Computed values

| Crystal | Space group | Theory | Formation energy [eV/atom] |
|---|---|---|---|
| Sn₃Hg₃Se₅Te | No. 156 | MACE-MPA-0 (machine-learned potential) | -0.25 |